Computed values

| Crystal | Space group | System | Theory | Work function φ [eV] | measured |
|---|---|---|---|---|---|
| Ac2Pd6Si | P-3m1 | (0001) surface plane | r²SCAN | 4.16 | - |
| NaHf3N4 | R-3m | (0001) surface plane | GGA-PBEsol | 2.32 | - |
| CaFe2Si2 | I4/mmm | (104) surface plane | r²SCAN | 3.54 | - |
| BaNi2P4 | Cccm | (101) surface plane, no spin | r²SCAN | 3.86 | - |
| NaPtGa2 | Pnma | (210) surface plane | r²SCAN+rVV10 | 3.51 | - |
| CaRh2Si2 | I4/mmm | (001) surface plane | r²SCAN | 2.42 | - |
| KAu2 | P6/mmm | (0001) surface | r²SCAN+rVV10 | 1.67 | - |
| LaPd3Si | P4mm | (110) surface | GGA-PBEsol | 4.06 | - |
| Sc6Cu2O | P21/c | (10-4) surface plane | r²SCAN+rVV10 | 3.80 | - |
| YHf2Re6 | I41/amd | (116) surface plane | r²SCAN | 4.03 | - |
| Ta2N | P-3m1 | (0001) surface plane | r²SCAN | 4.92 | - |
| Ta3S2 | I4/mmm | (001) surface plane | r²SCAN+rVV10 | 3.89 | - |
| Ti4WGe5Sb5 | P4/n | (001) surface | r²SCAN | 4.81 | - |
| MnGa | Pnma | (210) surface plane | r²SCAN | 4.44 | - |
| Zr2RhPt7 | Cmmm | (151) surface plane | r²SCAN | 5.01 | - |
| AgAu2Al6 | P-3m1 | (01-11) surface plane | r²SCAN | 4.23 | - |
| Fe3TiN4 | R-3m | (10-14) surface plane | r²SCAN | 5.16 | - |
| FePt2Cu | P4/mmm | (111) surface plane | r²SCAN | 5.14 | - |
| Sc3Ti2B4N3 | P63mc | (10-10) surface | r²SCAN | 3.19 | - |
| Ir4BeB2P | I4/mcm | (001) surface plane | GGA-PBEsol | 4.99 | - |
| Fe8Ga | C2/m | (33-2) surface plane | r²SCAN | 4.07 | - |
| Hf10C6As5 | P-6m2 | (0001) surface plane | r²SCAN | 5.18 | - |
| W3BeB3 | Cmcm | (001) surface | r²SCAN | 4.55 | - |
| Hf2(OH)2C | R-3m | (0001) surface plane | r²SCAN+D4 | 2.40 | - |
| W2C | Pnnm | (011) surface plane | r²SCAN | 4.41 | W2C (phase not stated): work function = 4.58 eV (Richardson value, A = 190 A/cm2K2, thermionic emission) |
| Hf8C2O | C2/m | (111) surface | r²SCAN | 3.39 | - |
| Hf5Sb3As | P63/mcm | (11-22) surface plane | r²SCAN | 3.93 | - |
| YPa3N4 | P4/nmm | (001) surface plane | GGA-PBEsol | 1.66 | - |
| Ta4Au4C3 | R-3m | (0001) surface | r²SCAN | 4.84 | - |
| C15 SrIr2 | - | (311) surface plane | r²SCAN | 3.31 | - |
| Pa3O | Immm | (101) surface plane | r²SCAN | 3.33 | - |
| NbRh3 | Pm-3m | (221) surface plane | r²SCAN | 4.52 | - |